{"compound": "Zr3RhGa5", "space_group": "P-62m", "method": "rev-vdW-DF2", "atomic volume [Å³/atom]": 17.3}
{"compound": "Hf₂TaMoS₄Se₄", "space_group": "No. 12", "method": "vdW-DF", "remark": "not the ground state; doubtful: it includes the strain energy of another functional's geometry", "ΔEf [eV per atom]": -1.14}